First-principles data

Cu5NiCo2 (#139) by LDA -> total magnetic moment per atom 0.42 μ_B/atom